| crystal | symmetry | case | functional | remark | result |
|---|---|---|---|---|---|
| zinc blende BP | F-43m, cubic | Cl-for-P substitution, charge +2, no free-carrier scattering | HSE06 (partly with r2SCAN force constants) + T-matrix and Boltzmann transport | the same calculation in r2SCAN missed its lab check on dopants that give free carriers; from a small supercell, whose images affect the defect strongly | defect concentration giving ΔκL/κL,0 = −10% at 300 K 1.9e+18 cm^-3; defect concentration giving ΔκL/κL,0 = −50% at 300 K 3.9e+19 cm^-3 |
| rock salt MgO | - | F interstitial, charge -1, no free-carrier scattering | HSE06 (partly with r2SCAN force constants) + T-matrix and Boltzmann transport | the same calculation in r2SCAN missed its lab check on dopants that give free carriers; the defect's scattering is probably a little low; may not be converged in the phonon mesh | defect concentration giving ΔκL/κL,0 = −10% at 300 K 1.3e+19 cm^-3; defect concentration giving ΔκL/κL,0 = −50% at 300 K 2.3e+20 cm^-3 |
| zinc blende InP | - | Au-for-In substitution, neutral, 2 unpaired electrons | r2SCAN + T-matrix and Boltzmann transport | this method missed its lab check; leaves out scattering by the defect's spin or reorientation; sensitive to a small gap between the defect's levels | defect concentration giving ΔκL/κL,0 = −10% at 300 K 7.3e+17 cm^-3; defect concentration giving ΔκL/κL,0 = −50% at 300 K 1.2e+19 cm^-3 |
| GaSb-I | - | Zn-for-Ga substitution, charge -1, no free-carrier scattering | HSE06 (partly with r2SCAN force constants) + T-matrix and Boltzmann transport | the same calculation in r2SCAN missed its lab check on dopants that give free carriers; the defect's scattering is probably a little low | defect concentration giving ΔκL/κL,0 = −10% at 300 K 8.2e+19 cm^-3 |
| 3C-SiC | F-43m, cubic | Na interstitial, charge +1, no free-carrier scattering | PBEsol (partly with r2SCAN force constants) + T-matrix and Boltzmann transport | the same calculation in r2SCAN missed its lab check on dopants that give free carriers; the defect's scattering is probably a little low; may not be converged in the phonon mesh | defect concentration giving ΔκL/κL,0 = −10% at 300 K 7e+18 cm^-3; defect concentration giving ΔκL/κL,0 = −50% at 300 K 1.2e+20 cm^-3 |
| zinc blende GaAs | - | Si interstitial, charge +2, no free-carrier scattering | r2SCAN + T-matrix and Boltzmann transport | this method missed its lab check on dopants that give free carriers; the defect's scattering is probably a little low | defect concentration giving ΔκL/κL,0 = −10% at 300 K 1.3e+19 cm^-3; defect concentration giving ΔκL/κL,0 = −50% at 300 K 2.6e+20 cm^-3 |
| wurtzite ZnO | P63mc, hexagonal | Na-for-Zn substitution, charge -1, no free-carrier scattering, averaged over directions | HSE06 (partly with r2SCAN force constants) + T-matrix and Boltzmann transport | the same calculation in r2SCAN missed its lab check on dopants that give free carriers; the defect's scattering is probably a little low | defect concentration giving ΔκL/κL,0 = −10% at 300 K 5.3e+19 cm^-3; defect concentration giving ΔκL/κL,0 = −50% at 300 K 6.6e+20 cm^-3 |
| cubic AlSb | F-43m, cubic | Te-for-Sb substitution, charge +1, no free-carrier scattering | HSE06 (partly with r2SCAN force constants) + T-matrix and Boltzmann transport | the same calculation in r2SCAN missed its lab check on dopants that give free carriers; the defect's scattering is probably a little low | defect concentration giving ΔκL/κL,0 = −10% at 300 K 5.9e+19 cm^-3 |
| rhombohedral ZnInGaO4 | R3m, rhombohedral | Ti-for-In substitution, ordered model, charge +1, no free-carrier scattering, averaged over directions | r2SCAN + T-matrix and Boltzmann transport | this method missed its lab check on dopants that give free carriers; the defect's scattering is probably a little low; the change in the bonds probably reaches beyond the atoms calculated; the real, disordered material conducts heat much less well | defect concentration giving ΔκL/κL,0 = −10% at 300 K 9.4e+19 cm^-3 |
| wurtzite AlN | P63mc, hexagonal | Fe interstitial, neutral, 2 unpaired electrons, averaged over directions | PBEsol (partly with r2SCAN force constants) + T-matrix and Boltzmann transport | the same calculation in r2SCAN missed its lab check; leaves out scattering by the defect's spin or reorientation | defect concentration giving ΔκL/κL,0 = −10% at 300 K 3.7e+18 cm^-3; defect concentration giving ΔκL/κL,0 = −50% at 300 K 5.4e+19 cm^-3 |
| α-GaN | - | Gd-for-Ga substitution, neutral, averaged over directions | PBEsol (partly with r2SCAN force constants) + T-matrix and Boltzmann transport | the same calculation in r2SCAN missed its lab check; from a small supercell, whose images affect the defect strongly | defect concentration giving ΔκL/κL,0 = −10% at 300 K 3e+18 cm^-3; defect concentration giving ΔκL/κL,0 = −50% at 300 K 6.1e+19 cm^-3 |
| β-Si3N4 | - | Sn-for-Si substitution, charge -2, Sn relaxed off the site, like an interstitial beside a vacancy, no free-carrier scattering, averaged over directions | HSE06 (partly with r2SCAN force constants) + T-matrix and Boltzmann transport | the same calculation in r2SCAN missed its lab check on dopants that give free carriers; the defect's scattering is probably a little low; this method makes the pure crystal's conductivity far too high; a defect's relative effect may be much too large | defect concentration giving ΔκL/κL,0 = −10% at 300 K 2.4e+18 cm^-3; defect concentration giving ΔκL/κL,0 = −50% at 300 K 3.4e+19 cm^-3 |
| c-BAs | - | H interstitial, neutral, 1 unpaired electron | PBEsol (partly with r2SCAN force constants) + T-matrix and Boltzmann transport | the same calculation in r2SCAN missed its lab check; leaves out scattering by the defect's spin or reorientation; from a small supercell, whose images affect the defect strongly; rough, as an atom is too loosely held to be harmonic | defect concentration giving ΔκL/κL,0 = −10% at 300 K 9.3e+17 cm^-3; defect concentration giving ΔκL/κL,0 = −50% at 300 K 1e+19 cm^-3 |
| wurtzite InN | P63mc | Sn on In's site, charge +1, no free-carrier scattering, averaged over directions | r2SCAN + T-matrix and Boltzmann transport | this method missed its lab check on dopants that give free carriers; the defect's scattering is probably a little low | defect concentration giving ΔκL/κL,0 = −10% at 300 K 4.8e+19 cm^-3; defect concentration giving ΔκL/κL,0 = −50% at 300 K 8.1e+20 cm^-3 |
| diamond cubic Si | - | C substitutional, neutral | r2SCAN + T-matrix and Boltzmann transport | this method missed its lab check | defect concentration giving ΔκL/κL,0 = −10% at 300 K 2.1e+19 cm^-3; defect concentration giving ΔκL/κL,0 = −50% at 300 K 5e+20 cm^-3 |
| monoclinic HfO2 | - | Y-for-Hf substitution, charge -1, no free-carrier scattering, averaged over directions | HSE06 (partly with r2SCAN force constants) + T-matrix and Boltzmann transport | the same calculation in r2SCAN missed its lab check on dopants that give free carriers; the defect's scattering is probably a little low; the host's anharmonic force constants fit less well than usual | defect concentration giving ΔκL/κL,0 = −10% at 300 K 1.8e+20 cm^-3 |
| wurtzite BeO | P63mc | interstitial H, charge -1, no free-carrier scattering, averaged over directions | HSE06 (partly with r2SCAN force constants) + T-matrix and Boltzmann transport | the same calculation in r2SCAN missed its lab check on dopants that give free carriers; the defect's scattering is probably a little low | defect concentration giving ΔκL/κL,0 = −10% at 300 K 9.6e+18 cm^-3; defect concentration giving ΔκL/κL,0 = −50% at 300 K 1.3e+20 cm^-3 |
| alpha-Al2O3 | R-3c | C on O's site, charge +4, C relaxed off the site, like an interstitial beside a vacancy, no free-carrier scattering, averaged over directions | PBEsol (partly with r2SCAN force constants) + T-matrix and Boltzmann transport | the same calculation in r2SCAN missed its lab check on dopants that give free carriers; the defect's scattering is probably a little low | defect concentration giving ΔκL/κL,0 = −10% at 300 K 1.6e+19 cm^-3; defect concentration giving ΔκL/κL,0 = −50% at 300 K 2.4e+20 cm^-3 |
| beta-Ga2O3 | C2/m | Si on Ga's site, tetrahedral Ga site, charge +1, no free-carrier scattering, averaged over directions | PBEsol (partly with r2SCAN force constants) + T-matrix and Boltzmann transport | the same calculation in r2SCAN missed its lab check on dopants that give free carriers; the defect's scattering is probably a little low | defect concentration giving ΔκL/κL,0 = −10% at 300 K 1e+20 cm^-3 |
| zinc-blende AlP | F-43m | As on Al's site, charge +2, no free-carrier scattering | PBEsol (partly with r2SCAN force constants) + T-matrix and Boltzmann transport | the same calculation in r2SCAN missed its lab check on dopants that give free carriers; the defect's scattering is probably a little low | defect concentration giving ΔκL/κL,0 = −10% at 300 K 1.3e+19 cm^-3; defect concentration giving ΔκL/κL,0 = −50% at 300 K 1.8e+20 cm^-3 |
| diamond-cubic Ge | Fd-3m | Ta on Ge's site, charge -1, 2 unpaired electrons, no free-carrier scattering | r2SCAN + T-matrix and Boltzmann transport | this method missed its lab check on dopants that give free carriers; leaves out scattering by the defect's spin or reorientation | defect concentration giving ΔκL/κL,0 = −10% at 300 K 6.8e+18 cm^-3; defect concentration giving ΔκL/κL,0 = −50% at 300 K 1.5e+20 cm^-3 |
| BN | F-43m | interstitial Na, charge +1, no free-carrier scattering | r2SCAN + T-matrix and Boltzmann transport | this method missed its lab check on dopants that give free carriers; the defect's scattering is probably a little low | defect concentration giving ΔκL/κL,0 = −10% at 300 K 3.2e+18 cm^-3; defect concentration giving ΔκL/κL,0 = −50% at 300 K 4.8e+19 cm^-3 |
| zinc blende InAs | F-43m, cubic | C-for-In substitution, charge +1, no free-carrier scattering | PBEsol (partly with r2SCAN force constants) + T-matrix and Boltzmann transport | the same calculation in r2SCAN missed its lab check on dopants that give free carriers; the defect's scattering is probably a little low; from a small supercell, whose images affect the defect strongly; the host's gap nearly or wholly closes in this functional | defect concentration giving ΔκL/κL,0 = −10% at 300 K 1.1e+19 cm^-3; defect concentration giving ΔκL/κL,0 = −50% at 300 K 2.1e+20 cm^-3 |
| rutile GeO2 | P42/mnm | N on O's site, charge -1, no free-carrier scattering, averaged over directions | r2SCAN + T-matrix and Boltzmann transport | this method missed its lab check on dopants that give free carriers; the defect's scattering is probably a little low | defect concentration giving ΔκL/κL,0 = −10% at 300 K 2.8e+20 cm^-3 |
| cubic C | Fd-3m, cubic | Ni substitutional, charge -1, 3 unpaired electrons, no free-carrier scattering | HSE06 (partly with r2SCAN force constants) + T-matrix and Boltzmann transport | the same calculation in r2SCAN missed its lab check on dopants that give free carriers; leaves out scattering by the defect's spin or reorientation; from a small supercell, whose images affect the defect strongly | defect concentration giving ΔκL/κL,0 = −10% at 300 K 1.4e+18 cm^-3; defect concentration giving ΔκL/κL,0 = −50% at 300 K 2.3e+19 cm^-3 |
| cassiterite (SnO2) | - | Fe interstitial, charge +3, 5 unpaired electrons, no free-carrier scattering, averaged over directions | HSE06 (partly with r2SCAN force constants) + T-matrix and Boltzmann transport | the same calculation in r2SCAN missed its lab check on dopants that give free carriers; the defect's scattering is probably a little low; leaves out scattering by the defect's spin or reorientation | defect concentration giving ΔκL/κL,0 = −10% at 300 K 9.7e+18 cm^-3; defect concentration giving ΔκL/κL,0 = −50% at 300 K 1.4e+20 cm^-3 |
| bixbyite In2O3 | - | Sr-for-In substitution, S6-symmetric In site, charge -1, no free-carrier scattering | PBEsol (partly with r2SCAN force constants) + T-matrix and Boltzmann transport | the same calculation in r2SCAN missed its lab check on dopants that give free carriers; the defect's scattering is probably a little low | defect concentration giving ΔκL/κL,0 = −10% at 300 K 1.2e+20 cm^-3 |
| zinc blende AlAs | - | H-for-As substitution, charge +2, H relaxed off the site, no free-carrier scattering | HSE06 (partly with r2SCAN force constants) + T-matrix and Boltzmann transport | the same calculation in r2SCAN missed its lab check on dopants that give free carriers; the defect's scattering is probably a little low | defect concentration giving ΔκL/κL,0 = −10% at 300 K 1.8e+18 cm^-3; defect concentration giving ΔκL/κL,0 = −50% at 300 K 2.2e+19 cm^-3 |